Formula	Theory	Remark	Result
Fd-3m Si(100) on Ima2 Ba2In2O5(100)	r2SCAN+rVV10	-	ideal work of separation 2.60 J/m^2; shortest interatomic distance across the interface 1.64 angstrom; dipole potential step across the interface 0.95 eV
P-31c Ti3O(10-10) on P21/c La2Si2O7(001)	r2SCAN+rVV10	this method failed a lab check: work of separation	ideal work of separation 1.55 J/m^2
I4/mmm La2O2Te(101) on P63mc MgTe(10-10)	r2SCAN+rVV10	-	ideal work of separation 0.73 J/m^2; shortest interatomic distance across the interface 1.95 angstrom; dipole potential step across the interface -3.08 eV
tetragonal silver gallium sulfide (110) on cubic gallium phosphide (110)	r2SCAN+rVV10	-	work of separation W_sep 0.83 J/m^2; shortest interatomic distance across the interface 2.14 angstrom; potential energy step across the interfacial dipole layer 0.37 eV